Calculated properties

When H interstitial in amorphous InGaZnO4 (cooling rate 270 K/ps) (structure 4, 168 atoms per cell) is calculated with HISS + transition-state theory with r2SCAN prefactors (remark: a learned potential made the glass; the activation energy is too high, to judge by measurements), the log10 of the defect diffusion coefficient in cm²/s for charge state +1 at 100 °C is -21.9, the log10 of the defect diffusion coefficient in cm²/s for charge state +1 at 200 °C is -17.6, the log10 of the defect diffusion coefficient in cm²/s for charge state +1 at 300 °C is -14.9 and the log10 of the defect diffusion coefficient in cm²/s for charge state +1 at 400 °C is -12.9.